{"compound": "scandium tantalum carbide (ScTaC₂)", "space_group": "R-3m", "system": "neutral Ta vacancy (V_Ta), 28 atoms/cell", "method": "DFT (PBEsol)", "density of electronic states g(E) within roughly 0.4 eV on either side of the Fermi level [states/eV per atom]": 0.336}
{"compound": "ZrMoTe8", "space_group": "P422", "method": "DFT (PBEsol)", "density of electronic states g(E) within roughly 0.4 eV on either side of the Fermi level [states/eV per atom]": 0.344}
{"compound": "Hf₆ZrTiC₂N₆", "space_group": "Pm", "system": "neutral C on the N site (C_N) (site 1 of 6), 32 atoms/cell", "method": "r2SCAN meta-GGA", "density of electronic states g(E) within roughly 0.4 eV on either side of the Fermi level [states/eV per atom]": 0.291}
{"compound": "scandium niobium silicide (ScNbSi₂)", "space_group": "Pmc2₁", "system": "neutral Si self-interstitial (Siᵢ), 32 atoms/cell", "method": "r2SCAN meta-GGA", "density of electronic states g(E) within roughly 0.4 eV on either side of the Fermi level [states/eV per atom]": 0.352}